Simulation summary

With PBE0-D3(BJ), we obtain for gaseous CaCp2 a Ca-C distance (centre to ligand) of 2.615 Å, an intrinsic atomic orbital charge on the central Ca of 1.90 e and a Bader charge on the central Ca of 1.51 e.